{"compound": "otherwise H-covered Si(001)-2×1", "system": "those unreacted Ge-H bonds that were held in place (1 per cell) around the step GeH3* → GeH* + H2(g) (at the two atoms of one dimer (Ge-GeH3 and Ge-H)), 2.4 nm² cell", "method": "finite-field PBEsol", "remark": "not checked against measurements; each bond is taken as a local mode", "sum of the infrared intensities of their stretching vibrations before the step, for light polarized along the surface normal [km/mol]": 18}